Calculated properties

Within ωB97M-V//r²SCAN+rVV10, hexafluoroacetylacetone (enol) adsorbed on hydroxylated monoclinic HfO2(001), with 7.6 bridging OH per nm² (coverage 0.95 per nm², intact) (remark: not checked against measurements; at best metastable, as a reacted form is lower in r2SCAN+rVV10) is found to have a binding energy to the surface (negative if bound) of -1.41 eV.